Computed values

MnWN2 in P6_3/mmc, #194 / WC / magnetic moment: 0.64 μB/atom
Ca2VO4 in I-42d, #122, in the ferromagnetic phase / LDA+U / magnetic moment: 0.14 μB/atom
Eu2PtCuAl4 in Amm2, #38 / PBEsol+U+SOC / magnetic moment: 1.80 μB/atom
RbNaRuF6 in P312, #149 / GGA-PBEsol / magnetic moment: 0.22 μB/atom
Mn3FeB3 in Cmcm, #63 / GGA-PBE / magnetic moment: 0.91 μB/atom
Co2Pd2Pt in I4mm, #107 / HSE / magnetic moment: 0.97 μB/atom
Co3Sn4 in C2/m, spins ferromagnetic / EV93 / magnetic moment: 0.21 μB/atom
Fe2Co2Pd3 in R3m, +2.4% biaxial strain in the (0001) plane / GGA-PBEsol / magnetic moment: 1.45 μB/atom
MgMnCoPt in P-42m, #111, +1% (100) biaxial strain / r²SCAN+rVV10 / magnetic moment: 1.31 μB/atom
CsNpAgS3 in Cmcm, #63, +3.6% (001) biaxial strain / LDA / magnetic moment: 0.50 μB/atom
BaCuNiF6 in C2, #5 / HSE / magnetic moment: 0.33 μB/atom
MnFePtNi in Pmmm, #47, +1.5% (001) biaxial strain / GGA-PBEsol / magnetic moment: 0.00 μB/atom
MnFe5Pd2 in Pmmm, #47 / r²SCAN / magnetic moment: 2.40 μB/atom
Mn3Al in P6_3/mmc, #194 / GGA-PBEsol (remark: not the ground state) / magnetic moment: 0.78 μB/atom
Nb4CrCN4 in I4mm, #107 / GGA-PBEsol (remark: doubtful) / magnetic moment: 0.22 μB/atom
Sr2IrO4 in I4/mmm, #139 / r²SCAN / magnetic moment: 0.13 μB/atom [experimental value: Sr2IrO4 (I41/acd): saturation moment per atom 0.02 μB (weak ferromagnetic moment from spin canting, approximate)]